Calculated properties

TiTa2B4 [Immm]
functional: DFT (PBEsol)
e-ph-limited resistivity at room temperature, minimised over current direction: 7.54 micro-ohm cm
electrical resistivity anisotropy ratio (max/min): 1.31
ρ_ph(77 K) from Ziman's resistivity formula: 0.65 micro-ohm cm
temperature coefficient of resistivity (TCR) due to electron-phonon scattering at room temperature: 0.48 % per K
Drude relaxation time at room temperature: 27.8 fs
unscreened plasma energy ħω_p calculated with the PBEsol functional: 4.48 eV

tetragonal Si1 V1 Zr1 [P4/nmm]
functional: DFT (PBEsol)
e-ph-limited resistivity at room temperature, minimised over current direction: 17.13 micro-ohm cm
electrical resistivity anisotropy ratio (max/min): 1.84
ρ_ph(77 K) from Ziman's resistivity formula: 1.98 micro-ohm cm
temperature coefficient of resistivity (TCR) due to electron-phonon scattering at room temperature: 0.40 % per K
Drude relaxation time at room temperature: 18.5 fs
unscreened plasma energy ħω_p calculated with the PBEsol functional: 3.62 eV